Q: What does HISS give for a P atom occupying an O lattice site (P_O) in alpha-quartz silica in P3_221 (total magnetic moment 1 μB for q = +2 and 2 μB for q = +1, metastable configuration at q = +1) (remark: it has rearranged away from the named sites)?
A: The mass-weighted displacement ΔQ between the charge states (+2/+1) is 9.02 amu^½ Å and the largest displacement of an atom between the charge states (+2/+1) is 0.76 Å.